Crystal	Symmetry	Theory	Density [g cm⁻³]	Formation energy ΔEcp relative to the most competing phases [meV per atom]	Energy of cohesion [eV per atom]
monoclinic CdRbCsSiSe4	C2/c, No. 15	r2SCAN+rVV10	4.38	0	3.38